Calculated properties

| crystal | space group | case | functional | result |
|---|---|---|---|---|
| SrPt3P | P4mm | - | PBEsol | N(E) within ~0.2 eV of EF 0.560 states/eV per atom; isotropic shear modulus μ (Hill approximation) 56.51 GPa; Young's modulus (Voigt–Reuss–Hill average) 150.7 GPa; elastic stiffness coefficient c11 197.8 GPa; elastic stiffness coefficient c12 100.2 GPa; elastic stiffness coefficient c13 133.0 GPa |
| Ag2Pt3Zn | P4/mmm | - | PBEsol | lowest optical-branch frequency at the BZ center (negative for an imaginary mode) 53.26 cm-1 |
| BaZnOTe | P63mc | - | SCAN+rVV10 | mean atomic volume 25.4 Å^3/atom |
| AgGaSe2O8 | C2/m | -1% biaxial strain in the (001) plane | LDA | computed Eg 1.32 eV |